DFT results

LAK on r2SCAN geometries predicts that a Ga atom (neighbours O at 1.80, 1.83 and 1.90 Å; H at 1.58 Å; nearest metal In at 2.95 Å; 1.58 Å from the defect) at an O vacancy holding one H (charge +1; as H on metal; the missing O was bonded to 2 In and 1 Ga; nearest metals Ga at 1.9 Å, In at 2.1 Å, In at 2.5 Å, Ga at 3.5 Å and In at 3.5 Å) in InGaZnO₄ quenched into the amorphous state at 270 K ps⁻¹ (remark: such values missed their lab check; a learned potential made the glass) has a gallium-71 quadrupolar coupling C_Q of 25.5 MHz and an asymmetry ηQ of the quadrupole coupling tensor of 0.39. r²SCAN gives a Ga atom (bonded to 4 O; 2.65 Å from the defect) at interstitial H (charge +1; as a hydroxyl; nearest metals In at 2.5 Å, Ga at 2.7 Å, In at 2.7 Å, In at 2.8 Å and In at 3.1 Å) in amorphous phase of In-Ga-Zn-O with 2:1:1 cation stoichiometry (remark: such values missed their lab check; a learned potential made the glass) a gallium-71 quadrupolar coupling C_Q of -18.3 MHz and an asymmetry ηQ of the quadrupole coupling tensor of 0.81.